With HSE06 on r²SCAN geometries, we obtain for an O atom (bonded to 4 In; 3.50 Å from the defect) at interstitial H (charge +1; as a hydroxyl; nearest metals Zn at 2.5 Å, In at 2.6 Å, In at 2.6 Å, Zn at 2.7 Å and In at 2.8 Å) in amorphous In-Zn oxide (In:Zn = 2:1) (remark: such values missed their lab check; a learned potential made the glass; the sign means little, as η is near 1) a ¹⁷O QCC (C_Q) of -1.66 MHz.
With r²SCAN, we obtain for an O atom (bonded to 3 In at 2.01 to 2.20 Å) in amorphous InGaO_x (In/Ga = 3/1) (non-defective cell, melt-quench realization 5) (remark: such values missed their lab check; a learned potential made the glass) a ¹⁷O QCC (C_Q) of 4.72 MHz and a quadrupolar asymmetry of 0.81.
Calculations on an O atom (bonded to 1 Ga and 2 Zn; 2.70 Å from the defect) at interstitial H (charge -1; as H on metal; nearest metals Zn at 1.6 Å, Zn at 1.7 Å, In at 2.9 Å, In at 2.9 Å and Zn at 3.0 Å) in amorphous InGaZnO_x (In/Ga/Zn molar ratio 1/1/4) with LAK on r²SCAN geometries (remark: such values missed their lab check; a learned potential made the glass; usually not the lowest form at this charge) yield a ¹⁷O QCC (C_Q) of 4.02 MHz.
Calculations on an O atom (bonded to 4 Zn; 3.61 Å from the defect) at an O vacancy holding one H (charge -1; as H on metal; the missing O was bonded to 4 Zn; nearest metals Zn at 1.7 Å, Zn at 1.8 Å, Zn at 1.9 Å, Zn at 2.1 Å and Zn at 3.2 Å) in amorphous InZnO_x (In/Zn = 1/5) with LAK on r²SCAN geometries (remark: such values missed their lab check; a learned potential made the glass; it may ionize in a larger cell; metals trap two of the electrons, and in HSE06 such forms are almost never as stable as charge +1) yield a ¹⁷O QCC (C_Q) of 1.23 MHz.
With LAK on r²SCAN geometries, we obtain for an O atom (bonded to 3 Ga; 3.49 Å from the defect) at interstitial H (charge +1; as a hydroxyl; nearest metals Zn at 2.4 Å, Ga at 2.4 Å, Ga at 2.5 Å, Zn at 2.6 Å and Ga at 2.7 Å) in amorphous Ga-Zn oxide (Ga:Zn = 2:1) (remark: such values missed their lab check; a learned potential made the glass) a ¹⁷O QCC (C_Q) of 3.24 MHz.
With LAK on r²SCAN geometries, we obtain for an O atom (bonded to 1 In, 2 Ga and 1 Zn; 2.48 Å from the defect) at an O vacancy holding one H (charge -1; as H on metal; the missing O was bonded to 1 In, 1 Ga and 1 Zn; nearest metals Ga at 1.7 Å, Zn at 1.7 Å, In at 2.4 Å, Ga at 2.6 Å and In at 2.9 Å) in a-InGaZnO4 (remark: such values missed their lab check; a learned potential made the glass; it may ionize in a larger cell; metals trap two of the electrons, and in HSE06 such forms are almost never as stable as charge +1) a ¹⁷O QCC (C_Q) of -2.02 MHz.
With LAK on r²SCAN geometries, we obtain for an O atom (bonded to 3 Ga; 2.59 Å from the defect) at interstitial H (charge +1; as a hydroxyl; nearest metals Ga at 2.4 Å, Ga at 2.5 Å, Ga at 2.5 Å, Ga at 2.6 Å and Ga at 3.0 Å) in a-Ga2O3 (remark: such values missed their lab check; a learned potential made the glass) a ¹⁷O QCC (C_Q) of 5.29 MHz.
Calculations on an O atom (bonded to 3 In and 1 Zn at 2.05 to 2.33 Å) in amorphous InZnO_x (In/Zn = 5/1) (non-defective cell, melt-quench realization 7) with r²SCAN (remark: such values missed their lab check; a learned potential made the glass) yield a ¹⁷O QCC (C_Q) of 1.78 MHz and a quadrupolar asymmetry of 0.63.
Calculations on an O atom (bonded to 1 Ga and 2 Zn; 3.10 Å from the defect) at an O vacancy holding one H (charge -1; as H on metal; the missing O was bonded to 2 Ga and 1 Zn; nearest metals Ga at 1.7 Å, Ga at 2.0 Å, Zn at 2.2 Å, Ga at 3.6 Å and Ga at 3.6 Å) in amorphous Ga-Zn oxide (Ga:Zn = 1:1) with LAK on r²SCAN geometries (remark: such values missed their lab check; a learned potential made the glass; metals trap two of the electrons) yield a ¹⁷O QCC (C_Q) of 4.41 MHz.
With r²SCAN, we obtain for an O atom (bonded to 2 Ga and 2 Zn; 3.53 Å from the defect) at interstitial H (charge -1; as a hydroxyl; nearest metals Ga at 2.4 Å, Ga at 2.4 Å, Ga at 2.5 Å, In at 2.6 Å and Ga at 2.8 Å) in amorphous InGaZnO_x (In/Ga/Zn molar ratio 1/4/1) (remark: such values missed their lab check; a learned potential made the glass; metals trap two of the electrons, and in HSE06 such forms are almost never as stable as charge +1; includes a lasting rearrangement of the glass) a ¹⁷O QCC (C_Q) of 3.76 MHz and a quadrupolar asymmetry of 0.13.
With r²SCAN, we obtain for an O atom (bonded to 2 In and 1 Ga; 3.12 Å from the defect) at an O vacancy holding one H (charge -1; as H on metal; the missing O was bonded to 2 In and 2 Ga; nearest metals Ga at 1.6 Å, Ga at 1.7 Å, In at 2.5 Å, In at 2.9 Å and In at 3.5 Å) in amorphous InGaZnO_x (In/Ga/Zn molar ratio 3/2/1) (remark: such values missed their lab check; a learned potential made the glass; metals trap two of the electrons, and in HSE06 such forms are almost never as stable as charge +1; includes a lasting rearrangement of the glass) a ¹⁷O QCC (C_Q) of 5.19 MHz and a quadrupolar asymmetry of 0.29.
With r²SCAN, we obtain for an O atom (bonded to 2 Ga and 1 Zn; 3.05 Å from the defect) at an O vacancy (charge +2; the missing O was bonded to 2 Ga and 1 Zn; nearest metals Ga at 2.0 Å, Ga at 2.1 Å, Zn at 2.5 Å, Ga at 3.6 Å and Zn at 3.7 Å) in amorphous GaZnO_x (Ga/Zn = 5/1) (remark: such values missed their lab check; a learned potential made the glass) a ¹⁷O QCC (C_Q) of 5.47 MHz and a quadrupolar asymmetry of 0.63.
With r²SCAN, we obtain for an O atom (bonded to 2 In and 1 Ga; 2.96 Å from the defect) at interstitial H (charge -1; as H on metal; nearest metals Zn at 1.7 Å, In at 1.9 Å, Zn at 2.9 Å, Zn at 3.4 Å and Ga at 3.5 Å) in amorphous InGaZnO_x (In/Ga/Zn molar ratio 2/1/3) (remark: such values missed their lab check; a learned potential made the glass; usually not the lowest form at this charge; includes a lasting rearrangement of the glass) a ¹⁷O QCC (C_Q) of 4.53 MHz and a quadrupolar asymmetry of 0.47.
Calculations on an O atom (bonded to 3 Ga; 3.79 Å from the defect) at two interstitial H from a split H2 (charge 0; as one H on metal and a hydroxyl; the metals nearest to either H are In at 1.8 Å, Ga at 2.3 Å, In at 2.7 Å, In at 2.7 Å and In at 2.8 Å) in amorphous InGaO_x (In/Ga = 1/1) with HSE06 on r²SCAN geometries (remark: such values missed their lab check; a learned potential made the glass) yield a ¹⁷O QCC (C_Q) of 6.34 MHz.
Calculations on an O atom (bonded to 1 In and 2 Ga; 3.00 Å from the defect) at an O vacancy (charge 0; the missing O was bonded to 1 In and 2 Ga; nearest metals Ga at 1.3 Å, Ga at 1.8 Å, In at 2.4 Å, Ga at 3.3 Å and Ga at 3.6 Å) in amorphous InGaO_x (In/Ga = 1/5) with HSE06 on r²SCAN geometries (remark: such values missed their lab check; a learned potential made the glass) yield a ¹⁷O QCC (C_Q) of 5.43 MHz.
Calculations on an O atom (bonded to 2 In and 1 Ga; 2.63 Å from the defect) at an O vacancy (charge 0; the missing O was bonded to 1 In and 2 Ga; nearest metals Ga at 1.6 Å, In at 1.7 Å, Ga at 1.9 Å, Ga at 3.0 Å and Ga at 3.4 Å) in amorphous InGaO_x (In/Ga = 1/2) with LAK on r²SCAN geometries (remark: such values missed their lab check; a learned potential made the glass) yield a ¹⁷O QCC (C_Q) of 5.25 MHz.
With HSE06 on r²SCAN geometries, we obtain for an O atom (bonded to 2 In and 2 Zn; to 2 In and 1 Zn without the defect; 3.80 Å from the defect) at an O vacancy (charge 0; the missing O was bonded to 2 In, 1 Ga and 1 Zn; nearest metals In at 1.7 Å, Ga at 1.8 Å, In at 2.7 Å, Zn at 2.7 Å and Ga at 3.6 Å) in amorphous InGaZnO_x (In/Ga/Zn molar ratio 3/1/2) (remark: such values missed their lab check; a learned potential made the glass) a ¹⁷O QCC (C_Q) of -3.55 MHz.
With LAK on r²SCAN geometries, we obtain for an O atom (bonded to 1 In and 3 Zn; 2.65 Å from the defect) at interstitial H (charge -1; as a hydroxyl; nearest metals Zn at 2.4 Å, Zn at 2.5 Å, Zn at 2.8 Å, Zn at 2.8 Å and Zn at 2.8 Å) in amorphous In-Zn oxide (In:Zn = 1:1) (remark: such values missed their lab check; a learned potential made the glass; it may ionize in a larger cell; metals trap two of the electrons, and in HSE06 such forms are almost never as stable as charge +1; the sign means little, as η is near 1) a ¹⁷O QCC (C_Q) of -2.07 MHz.
With LAK on r²SCAN geometries, we obtain for an O atom (bonded to 4 In; 2.53 Å from the defect) at an O vacancy with one H 3.9 Å away (charge -1; as H on metal; the missing O was bonded to 2 In and 1 Zn; the metals nearest to the vacant site are Ga at 1.1 Å, Zn at 1.8 Å, Zn at 2.0 Å, In at 3.3 Å and Zn at 3.4 Å) in amorphous InGaZnO_x (In/Ga/Zn molar ratio 3/1/1) (remark: such values missed their lab check; a learned potential made the glass; it may ionize in a larger cell; metals trap two of the electrons, and in HSE06 such forms are almost never as stable as charge +1) a ¹⁷O QCC (C_Q) of 1.86 MHz.
Calculations on an O atom (bonded to 4 In; 3.97 Å from the defect) at an O vacancy holding two H (charge 0; as two H on metals; the missing O was bonded to 3 In; nearest metals In at 2.1 Å, In at 2.2 Å, In at 2.2 Å, In at 3.0 Å and In at 3.4 Å) in amorphous In-Ga-Zn oxide (In:Ga:Zn = 4:1:1) with HSE06 on r²SCAN geometries (remark: such values missed their lab check; a learned potential made the glass) yield a ¹⁷O QCC (C_Q) of 2.94 MHz.
With r²SCAN, we obtain for an O atom (bonded to 2 In and 1 Ga; 3.38 Å from the defect) at an O vacancy (charge +2; the missing O was bonded to 3 In and 1 Ga; nearest metals In at 2.4 Å, In at 2.4 Å, In at 2.5 Å, Ga at 2.6 Å and Ga at 2.6 Å) in amorphous InGaZnO_x (In/Ga/Zn molar ratio 2/3/1) (remark: such values missed their lab check; a learned potential made the glass; includes a lasting rearrangement of the glass) a ¹⁷O QCC (C_Q) of 5.58 MHz and a quadrupolar asymmetry of 0.29.
With r²SCAN, we obtain for an O atom (bonded to 1 Ga and 3 Zn at 1.82 to 2.07 Å) in amorphous GaZnO_x (Ga/Zn = 1/5) (non-defective cell, melt-quench realization 5) (remark: such values missed their lab check; a learned potential made the glass) a ¹⁷O QCC (C_Q) of -2.91 MHz and a quadrupolar asymmetry of 0.68.
With r²SCAN, we obtain for an O atom (bonded to 1 In and 3 Zn at 1.91 to 2.19 Å) in amorphous InGaZnO_x (In/Ga/Zn molar ratio 1/1/2) (non-defective cell, melt-quench realization 8) (remark: such values missed their lab check; a learned potential made the glass) a ¹⁷O QCC (C_Q) of 1.18 MHz and a quadrupolar asymmetry of 0.19.
Calculations on an O atom (bonded to 3 In at 2.04 to 2.23 Å) in amorphous InGaZnO_x (In/Ga/Zn molar ratio 10/1/1) (non-defective cell, melt-quench realization 7) with HSE06 on r²SCAN geometries (remark: such values missed their lab check; a learned potential made the glass) yield a ¹⁷O QCC (C_Q) of 6.06 MHz.